Crystal	Symmetry	Case	Functional	Remark	Result
Ag3AuSeS	I213, No. 199	vacant gold site	hybrid DFT (HSE06)	-	trap level E_t − E_v (+1/-1) 0.34 eV; trap depth E_c − E_t (+1/-1) 0.67 eV
kyanite-type Al2GeO5	-	germanium on the aluminum site, site multiplicity 2, Wyckoff letter i, coordinates 0.04, 0.32, 0.3	hybrid DFT (HSE06)	-	trap level E_t − E_v (+1/-1) 5.09 eV; trap depth E_c − E_t (+1/-1) 0.95 eV
wurtz-stannite Cu2HgSiS4	-	vacant copper site	hybrid DFT (HSE06)	-	trap level E_t − E_v (0/-1) 0.07 eV; trap depth E_c − E_t (0/-1) 1.57 eV
Sr3WO6	R-3, No. 148	interstitial oxygen	hybrid DFT (HSE06)	-	trap level E_t − E_v (+2/+1) 0.69 eV; trap depth E_c − E_t (+2/+1) 4.05 eV; trap level E_t − E_v (+1/0) 1.41 eV; trap depth E_c − E_t (+1/0) 3.32 eV; trap level E_t − E_v (0/-2) 2.78 eV; trap depth E_c − E_t (0/-2) 1.95 eV
LiTlS	P4/nmm, No. 129	interstitial lithium	DD-RSH-CAM	-	trap level E_t − E_v (+1/0) 1.73 eV; trap depth E_c − E_t (+1/0) 0.00 eV
zircon-type ZrSiO4	-	aluminum on the silicon site paired with aluminum on the silicon site	hybrid DFT (HSE06)	the host may rearrange around Al_Si–Al_Si(+1)	trap level E_t − E_v (+1/0) 0.42 eV; trap depth E_c − E_t (+1/0) 6.03 eV
In2S3	R-3c, No. 167	fluorine on the sulfur site	hybrid DFT (HSE06)	-	trap level E_t − E_v (+1/0) 1.39 eV; trap depth E_c − E_t (+1/0) 0.00 eV
Nb2P4O15	P21, No. 4	hydrogen in an interstitial position	r²SCAN with HSE06 band edges	-	trap level E_t − E_v (+1/0) 4.35 eV; trap depth E_c − E_t (+1/0) 0.99 eV
α-As2Te3	-	vacant arsenic site, site multiplicity 4, Wyckoff letter i, coordinates 0.12, 0, 0.44	hybrid DFT (HSE06)	From another starting structure this defect rearranged the whole cell, so a lower form exists, its energies are upper limits, and its levels may be wrong	trap level E_t − E_v (+1/-3) 0.50 eV; trap depth E_c − E_t (+1/-3) 0.24 eV
SnGeTe2	R3m, No. 160	nitrogen on the tellurium site, site 3a: 0 0 0.78	r²SCAN+rVV10 with HSE06 band edges	-	trap level E_t − E_v (0/-1) 0.01 eV; trap depth E_c − E_t (0/-1) 0.27 eV
C	Fd-3m	O on C's site next to S on C's site	DFT (r2SCAN)	-	trap level E_t − E_v (+2/+1) 0.69 eV
CuAu-I GaAlAs2	-	cobalt on the gallium site	r²SCAN with HSE06 band edges	-	trap level E_t − E_v (0/-1) 0.22 eV; trap depth E_c − E_t (0/-1) 1.62 eV
monoclinic InTaO4	-	chlorine on the oxygen site, 4g site at (0.24, 0.12, 0.6)	hybrid DFT (HSE06)	further charges may be stable	trap level E_t − E_v (+1/-1) 4.74 eV; trap depth E_c − E_t (+1/-1) 0.56 eV
alpha-Al2O3	-	gallium on the aluminum site paired with carbon on the aluminum site	DFT (r2SCAN)	C_Al–Ga_Al(-1) has rearranged away from the named sites; C_Al–Ga_Al(-4) has rearranged away from the named sites; the host may rearrange around C_Al–Ga_Al(-4); C_Al–Ga_Al(-4) may not be converged	trap level E_t − E_v (-1/-4) 5.19 eV
HgCd3Se4	Pmn21	Li on Cd's site, site 2a at 0 0.83 0.5	hybrid DFT (HSE06)	-	trap level E_t − E_v (0/-1) 0.05 eV; trap depth E_c − E_t (0/-1) 1.09 eV
RTP (RbTiO(PO4))	-	interstitial oxygen	r²SCAN with HSE06 band edges	-	trap level E_t − E_v (0/-2) 3.51 eV; trap depth E_c − E_t (0/-2) 1.28 eV
AgAsTeO6	P-31c, No. 163	molybdenum on the arsenic site	hybrid DFT (HSE06)	-	trap level E_t − E_v (+1/0) 0.66 eV; trap depth E_c − E_t (+1/0) 1.44 eV
K3ErSi3O8(OH)2	Pnma, No. 62	vacant oxygen site, Wyckoff position 8d at (0.13, 0.02, 0.91)	hybrid DFT (HSE06)	further charges may be stable; 4f levels left out	trap level E_t − E_v (+2/0) 3.07 eV; trap depth E_c − E_t (+2/0) 3.47 eV
B1 PbSe	-	bromine on the selenium site	hybrid DFT (HSE06)	further charges may be stable	trap level E_t − E_v (+1/0) 0.72 eV; trap depth E_c − E_t (+1/0) 0.00 eV
h-BN	P63/mmc	Mg on B's site next to Mg on B's site	DFT (r2SCAN)	the host may rearrange around Mg_B–Mg_B(+1); Mg_B–Mg_B can rearrange into a lower defect	trap level E_t − E_v (+1/0) 0.61 eV
Ba4B2ON4	Cmce, No. 64	vacant boron site	r²SCAN with HSE06 band edges	-	trap level E_t − E_v (+3/+2) 0.22 eV; trap depth E_c − E_t (+3/+2) 3.78 eV; trap level E_t − E_v (+2/+1) 1.44 eV; trap depth E_c − E_t (+2/+1) 2.57 eV; trap level E_t − E_v (+1/0) 2.66 eV; trap depth E_c − E_t (+1/0) 1.34 eV
Ga3O3(PO4)	R3m	Mg on Ga's site	DD-RSH-CAM	further charges may be stable	trap level E_t − E_v (0/-1) 2.77 eV; trap depth E_c − E_t (0/-1) 4.66 eV
o-HfO2	Pca21, No. 29	oxygen divacancy	DFT (r2SCAN)	-	trap level E_t − E_v (+4/+2) 2.90 eV; trap level E_t − E_v (+2/+1) 2.92 eV; trap level E_t − E_v (+1/0) 3.16 eV; trap level E_t − E_v (0/-2) 4.36 eV; trap level E_t − E_v (-2/-4) 4.59 eV
4H-AlN	P63mc	N on Al's site, site 2a at 0 0 0	r²SCAN with HSE06 band edges	further charges may be stable	trap level E_t − E_v (-1/-2) 3.88 eV; trap depth E_c − E_t (-1/-2) 1.43 eV
Zn4P6N12S	I-43m, No. 217	interstitial sulfur	hybrid DFT (HSE06)	-	trap level E_t − E_v (+2/+1) 0.09 eV; trap depth E_c − E_t (+2/+1) 5.73 eV; trap level E_t − E_v (+1/0) 1.31 eV; trap depth E_c − E_t (+1/0) 4.51 eV; trap level E_t − E_v (0/-1) 4.20 eV; trap depth E_c − E_t (0/-1) 1.62 eV
yttrium aluminum garnet (Y3Al5O12)	-	molybdenum on the aluminum site, site 16a: 0 0 0	r²SCAN with HSE06 band edges	further charges may be stable	trap level E_t − E_v (+3/+2) 1.81 eV; trap depth E_c − E_t (+3/+2) 4.44 eV; trap level E_t − E_v (+2/+1) 2.68 eV; trap depth E_c − E_t (+2/+1) 3.57 eV; trap level E_t − E_v (+1/0) 3.64 eV; trap depth E_c − E_t (+1/0) 2.62 eV
Ga4As3P	P-43m, No. 215	carbon on the arsenic site	r²SCAN with HSE06 band edges	-	trap level E_t − E_v (0/-1) 0.04 eV; trap depth E_c − E_t (0/-1) 1.63 eV
α-quartz SiO2	P3221, No. 154	lithium in an interstitial position paired with a vacant silicon site	hybrid DFT (HSE06)	the atom fills the vacancy; v_Si–Li_i(-3) may not be converged	trap level E_t − E_v (-2/-3) 4.81 eV; trap depth E_c − E_t (-2/-3) 2.97 eV
sulvanite-type Cu3VTe4	P-43m	Mg on Cu's site	r²SCAN+rVV10 with HSE06 band edges	further charges may be stable	trap level E_t − E_v (+1/0) 0.42 eV; trap depth E_c − E_t (+1/0) 0.67 eV
ZnAl2Te4	I-4, No. 82	vacant aluminum site, Wyckoff 2b, (x, y, z) = (0, 0, 0.5)	r²SCAN+rVV10 with HSE06 band edges	further charges may be stable	trap level E_t − E_v (+3/+2) 0.20 eV; trap depth E_c − E_t (+3/+2) 2.24 eV; trap level E_t − E_v (+2/+1) 0.35 eV; trap depth E_c − E_t (+2/+1) 2.09 eV; trap level E_t − E_v (+1/-1) 0.37 eV; trap depth E_c − E_t (+1/-1) 2.08 eV
AgAl3As2Se2	P-4m2, No. 115	vacant selenium site	hybrid DFT (HSE06)	-	trap level E_t − E_v (+2/0) 0.31 eV; trap depth E_c − E_t (+2/0) 1.75 eV; trap level E_t − E_v (0/-1) 1.19 eV; trap depth E_c − E_t (0/-1) 0.87 eV; trap level E_t − E_v (-1/-2) 1.81 eV; trap depth E_c − E_t (-1/-2) 0.25 eV
4H-SiC	P63mc	interstitial F next to interstitial F	DFT (r2SCAN)	the host may rearrange around F_i–F_i(+2)	trap level E_t − E_v (+2/0) 0.40 eV